Simulation summary

compound & case & method & remark & result \\
\hline
bare InP(110) & surface In atom (bonded to 3 P, and to Cl of the adsorbate; 0.3 Å below the adsorbate-free surface's top heavy atom) beside the adsorbed product of the step HfCl4 → HfCl3* + Cl*, coverage 0.68 per nm² & PBEsol ΔSCF on r2SCAN+rVV10 geometries & its lab check passed, but had no case like this; its calibration, in a metal, may not carry over; the product may have lower forms & indium 3d5/2 ionisation energy referred to the adsorbate-free surface's vacuum level after calibration against a single measured line 449.18 eV \\
(101) surface of α-cristobalite SiO2 with a single-silanol density of 4.9 nm⁻² & In atom (in C2H8HfInO3; bonded to 2 C and 2 O) of the adsorbed product of the step Hf-O-H* + InMe3 → Hf-O-InMe2* + CH4 (earlier: HfCl4 binds at O-H and loses Cl as HCl, then H2O replaces the grafted group's Cl with OH, releasing HCl (three times)), areal coverage of 0.61 per square nanometer & HSE06 ΔSCF on r2SCAN+rVV10 geometries & its lab check passed, but had no case like this; its calibration, in a metal, may not carry over; the product may have lower forms & indium 3d5/2 ionisation energy referred to the adsorbate-free surface's vacuum level after calibration against a single measured line 450.56 eV \\
OH-terminated amorphous InGaZnO4 (6.9 OH nm⁻²) & surface In atom (bonded to 5 O; 1.4 Å below the surface's top heavy atom) & HSE06 ΔSCF on r2SCAN+rVV10 geometries & its lab check passed, but had no case like this; one small patch, and a learned potential made the glass; the surface is metastable, as it has a lower form; its calibration, in a metal, may not carry over & In 3d5/2 photoelectron peak position on a vacuum-referenced binding-energy scale calibrated with one experimental line 449.78 eV \\
hydroxyl-terminated bixbyite In2O3(111) with 3.4 bridging OH groups per square nanometer & surface In atom (bonded to 5 O, and to S of the adsorbate; 1.4 Å below the adsorbate-free surface's top heavy atom; one of 2 alike) beside the adsorbed product of the step OH* + EtSH → SEt* + H2O, areal coverage of 0.56 per square nanometer & HSE06 ΔSCF on r2SCAN+rVV10 geometries & its lab check passed, but had no case like this; its calibration, in a metal, may not carry over; the product may have lower forms & indium 3d5/2 ionisation energy referred to the adsorbate-free surface's vacuum level after calibration against a single measured line 448.39 eV \\
Cl/Si(111) (1 ML, one Cl on each top Si) & In atom (in C2H6In; bonded to 2 C, and to Cl of the surface) of reacted InMe3 (split into C2H6ClIn (with Cl from the slab, with no bond to the surface) and CH3 (on Si)), areal coverage of 0.87 per square nanometer & r2SCAN ΔSCF on r2SCAN+rVV10 geometries & its lab check passed, but had no case like this; its calibration, in a metal, may not carry over; other products may be lower & indium 3d5/2 ionisation energy referred to the adsorbate-free surface's vacuum level after calibration against a single measured line 450.21 eV \\
β-Si3N4(0001) with 6.0 NH2 and 6.0 NH per nm² & In atom (in CH5InN; bonded to N and C, and to 3 N of the surface) of the adsorbed product of the step N-InMe2* + NH3 → N-InMe(NH2)* + CH4 (earlier: InMe3 binds at N-H and loses Me as CH4), coverage 0.67 per nm² & r2SCAN ΔSCF on r2SCAN+rVV10 geometries & its lab check passed, but had no case like this; its calibration, in a metal, may not carry over; the product may have lower forms & indium 3d5/2 ionisation energy referred to the adsorbate-free surface's vacuum level after calibration against a single measured line 448.01 eV \\
bare Cu(111) slab & In atom (in ClIn; bonded to Cl, and to 3 Cu of the surface) of reacted InCl3 (split into ClIn (on Cu) and 2 × Cl (on Cu)), areal coverage of 1.14 per square nanometer & r2SCAN ΔSCF on r2SCAN+rVV10 geometries & its lab check passed, but had no case like this; its calibration, in a metal, may not carry over; other products may be lower & BE(In 3d5/2) relative to the Fermi edge with single-line experimental calibration 444.31 eV \\